First-principles data

CsCl-type CsI (Pm$\bar{3}$m, no. 221), (211) facet, outermost layer CsI, subsurface CsI by r2SCAN+rVV10 => shift of the outer I atoms toward the vacuum, relative to the slab midplane 0.02 angstrom, shift of the outer Cs atoms toward the vacuum, relative to the slab midplane -0.06 angstrom
MnCo$_{3}$Ga$_{2}$ (Cmmm, no. 65), (001) facet, outermost layer a half layer of Co, subsurface MnGa$_{2}$ by r2SCAN => shift of the outer Co atoms toward the vacuum, relative to the slab midplane -0.05 angstrom
Sc2Ir5SiB2 (P4/mbm), (110) surface, ending in half a plane of Si over ScIr2 by r2SCAN => shift of the outer Si atoms toward the vacuum, relative to the slab midplane -0.21 angstrom
CsCl-type ScPd, (111) facet, outermost layer a half layer of Pd, subsurface Sc by r2SCAN => shift of the outer Pd atoms toward the vacuum, relative to the slab midplane -0.42 angstrom
Sc$_{2}$Fe (I4/mmm, no. 139), (001) facet, outermost layer Sc, subsurface Fe by r2SCAN => shift of the outer Sc atoms toward the vacuum, relative to the slab midplane 0.02 angstrom
stephanite (Ag$_{5}$SbS$_{4}$), (100) facet, outermost layer S, subsurface 2 Ag by r2SCAN => shift of the outer S atoms toward the vacuum, relative to the slab midplane 0.26 angstrom
cubic Laves phase LaAl$_{2}$, (110) facet, outermost layer a half layer of Al, subsurface LaAl by r2SCAN => shift of the outer Al atoms toward the vacuum, relative to the slab midplane -0.28 angstrom
AgZn$_{2}$GaSe$_{4}$ (I$\bar{4}$2m, no. 121), (001) facet, outermost layer a half layer of Zn, subsurface 2 Se by r2SCAN => shift of the outer Zn atoms toward the vacuum, relative to the slab midplane -1.29 angstrom